According to EAM (force field), Al₂Cu (space group I4/mmm) (at a pressure of 12 GPa) has a frequency of the lowest Γ-point optical mode (negative values denote imaginary frequencies) of 215.0 1/cm.
According to SevenNet-l3i5 (machine-learned potential), O₆SnSr₂Ta (space group P4/mmm) has a heat of formation of -2.51 eV/atom.